Simulation summary

We ran r²SCAN+rVV10 with spin–orbit coupling on interstitial iron within the layer of free-standing single-layer 2H-WS2 (remark: the same atoms are lower as another defect; such values missed their lab check) and found that its (1+/2+) charge transition level above the VBM is -0.70 eV, its (1+/2+) charge transition level below the CBM is 2.41 eV, its ε(+2/+1) − E_vac is -6.42 eV, its (1-/1+) charge transition level above the VBM is 0.90 eV, its (1-/1+) charge transition level below the CBM is 0.81 eV and its ε(+1/-1) − E_vac is -4.82 eV.
We ran LAK on r²SCAN geometries on an O atom (bonded to 4 In; 3.74 Å from the defect) at interstitial H (charge -1; as H on metal; nearest metals In at 1.9 Å, In at 2.0 Å, Ga at 2.8 Å, In at 3.0 Å and In at 3.1 Å) in a-In–Ga–Zn–O with cation ratio In:Ga:Zn = 4:1:1 (remark: such values missed their lab check; a learned potential made the glass; usually not the lowest form at this charge) and found that its C_Q (e²qQ/h) of ¹⁷O is -2.73 MHz.
When the reaction Ru(CO)3(tmm·H)* + H2 → RuH(CO)3(tmm·H)* + H* (with that H on an atom that held the fragment, and then RuC7H8O3 leaves to the gas) on OH-terminated a-Ta2O5 (4.7 groups/nm²) following O–H* + Ru(tmm)(CO)3(g) → O–Ru(CO)3(tmm·H)* (1.27 nm² cell, gas at 10 Pa) is calculated with transition-state theory on rev-vdW-DF2//r²SCAN+rVV10 (remark: not checked against measurements; an upper limit; one patch of a glass that a learned potential made; the slab has a lower form), the lg(r_net / s⁻¹) per site, competing pathways excluded, T = 150 °C is -6.6, the lg(r_net / s⁻¹) per site, competing pathways excluded, T = 250 °C is -4.6, the lg(r_net / s⁻¹) per site, competing pathways excluded, T = 350 °C is -3.3 and the lg(r_net / s⁻¹) per site, competing pathways excluded, T = 450 °C is -2.3.
We ran PBE0-D3(BJ)/SMD//B3LYP-D4 on the reaction of ZrF3–OZr(OH)3 (model compound for ZrO2) with HF and the H3O⁺ ion that cleaves the Zr–O linkage in water (3 further explicit waters, etchant at 1 mol/L, its parts already together, a path on which the metal first binds the new group) (remark: this method missed its lab check; the change with temperature is unreliable; the metal has fewer neighbors than in many solids, so may react far more easily than its film; the metal may hold too few waters; ωB97M-V's barriers on metals are below measured ones; forms with a further bridge, which can be much lower, were left out) and found that its log10 of the Eyring rate constant per bond (s⁻¹) at 80 °C and 1 M preassociated etchant is 5.1.
We ran RPBE + dilute-defect thermodynamics with r²SCAN vibrations on Ta on Si's site paired with interstitial Si in Ta2Si in I4/mcm (lowest such form found) (remark: not checked against measurements) and found that its base-10 logarithm of the equilibrium number of defects per lattice site at 400 °C in the stoichiometric compound is -48.1, its log10 of the equilibrium defect site fraction (per lattice site) at 400 °C, 0.2 at.% Si excess is -52.7 and its log10 of the equilibrium defect site fraction (per lattice site) at 400 °C, 0.2 at.% Ta excess is -41.4.
We ran RPBE ΔSCF on r²SCAN+rVV10 geometries on a surface Si atom (bonded to 3 Si and 2 Ti, and to O of the adsorbate; 0.6 Å above the adsorbate-free surface's top heavy atom) beside intact adsorbed RuO4 on bare C54-TiSi2(001) (coverage 0.64 per nm²) (remark: its lab check passed, but had no case like this; the thin slab distorts; the surface is metastable, as it has a lower form; partly dissociated, with a bond stretched by over 18%; at best metastable, as a reacted form is lower; a bond of the surface opens) and found that its Si 2p3/2 BE (vs. EF, one-point calibration to experiment) is 99.92 eV and its ΔEB(Si 2p3/2) relative to the substrate line is 0.84 eV.
When decomposition of adsorbed CNH to adsorbed NH and adsorbed atomic carbon on Si-terminated TaSi2(10-12) is calculated with harmonic transition-state theory on optB88-vdW//rev-vdW-DF2 (remark: the same calculation in rev-vdW-DF2 missed its lab check on barriers; the surface itself rearranges; the barrier may be far too high, as the path may not begin at the reactant's lowest pose), the log10(k_rev/s⁻¹) at 300 °C, per site at unit coverages is -2.0.
We ran transition-state theory on optB88-vdW//r²SCAN+rVV10 on the reaction [C2H3O2]* + Mo(C6H6)2 → [C2H3O2]Mo(C6H6)* + C6H6 at a full inhibitor layer of acetic acid (bound by AcOH + OH* → C2H3O2* + H2O; 3.4 per nm²) on a-SiO2 (4.1 OH/nm²) (1.45 nm² cell, gas at 10 Pa) (remark: not checked against measurements; from a constrained structure, not a true saddle; one patch of a glass that a learned potential made; the slab has a lower form; with estimated vibrations) and found that its activation energy of the reaction from the adsorbed state, from the local Arrhenius slope at 250 °C is 1.79 eV and its log10 of the forward rate constant from the adsorbed state (s⁻¹) at 250 °C is -5.2.
When an O atom (bonded to 2 In and 1 Ga; 3.11 Å from the defect) at an O vacancy holding one H (charge +1; as H on metal; the missing O was bonded to 2 In, 1 Ga and 1 Zn; nearest metals Ga at 1.8 Å, In at 2.2 Å, In at 2.3 Å, Zn at 2.4 Å and In at 3.6 Å) in a-InGaZnO4 (cooling rate 270 K/ps) is calculated with r2SCAN meta-GGA (remark: not checked against measurements; a learned potential made the glass; without the cell's charged background, about 0.2 eV higher per unit of positive charge; with the core hole its sign may differ), the O 1s binding energy shift in the initial-state approximation, relative to the O mean in the pristine film is -0.07 eV and the initial-state ΔBE(O 1s) vs. the same atom without the defect is 0.20 eV.
We ran r2SCAN meta-GGA on a Si-centred dangling bond with mixed Si₂O back-bonding near SiO2 on Si-strained Si0.75Ge0.25(001) (0.8 Å into the Si0.75Ge0.25 from interface 2) (remark: one site in one model; the same calculation in HSE06 failed its lab check on Si and SiC) and found that its trap energy ET − EV for the +1/0 transition, with respect to the Si0.75Ge0.25 valence band is 0.06 eV.
We ran r²SCAN+rVV10//rev-vdW-DF2 on the elementary step SiHCl2* + * → SiHCl* + Cl* on Ir(111) (remark: not checked against measurements) and found that its reaction energy for separately adsorbed reactants and products is -0.60 eV.
We ran ωB97X-D3(BJ) on gaseous AlMe(OAc)⁻ (singlet, anion of: (acetato)(methyl)aluminium) and found that its ZPE correction is 2.332 eV.
When a Ga atom (bonded to 4 O; 3.62 Å from the defect) at interstitial H (charge -1; as H on metal; nearest metals Zn at 1.7 Å, Zn at 1.8 Å, Zn at 1.9 Å, In at 3.3 Å and In at 3.3 Å) in amorphous In-Ga-Zn oxide (In:Ga:Zn = 5:1:3) is calculated with HSE06 on r²SCAN geometries (remark: such values missed their lab check; a learned potential made the glass; usually not the lowest form at this charge), the quadrupole interaction constant C_Q of the ⁷¹Ga nucleus is -10.2 MHz.
We ran ωB97M-V//ωB97X-D3(BJ) on the gas-phase dissociation Co(PF3)2 → Co(PF3) + PF3 (remark: not checked against measurements; the double hybrid and the other functionals disagree; spin-contaminated) and found that its 0 K bond dissociation energy is 1.33 eV.
When adsorbed NH3 on fluorinated bixbyite-phase Y2O3(111) with a bridging F density of 3.1 nm⁻² (coverage 0.52 per nm², intact) is calculated with ωB97M-V//r²SCAN+rVV10 (remark: not checked against measurements), the E_ads (negative for stable adsorption) is -1.03 eV.
We ran RPBE//r²SCAN+rVV10 on the reaction C2H3O2* + H2O → AcOH + OH* at a full inhibitor layer of acetic acid (bound by AcOH → C2H3O2* + ½ H2; 7.4 per nm²) on bare W(110) (1.48 nm² cell) (remark: r2SCAN+rVV10 missed its lab check on layers' densities and losses; a higher saddle may lie on the way; an unconfirmed saddle) and found that its activation energy from the adsorbed state is 2.69 eV and its ETS relative to the separated reactants is 3.23 eV.